Calculated properties

Ru(0001) (clean surface), dicarbonyl(cyclopentadienyl)cobalt adsorbed on a full inhibitor layer of acetic acid (bound by AcOH → C2H3O2* + ½ H2; 7.6 per nm²), less one molecule per cell,, 1.57 nm² cell by r2SCAN+rVV10 -> shortest distance from the molecule's C to an inhibitor's H 2.73 Å, height of the precursor's Co above the undisturbed layer's top heavy atom 3.0 Å, net Bader charge of the adsorbed molecule 0.00 e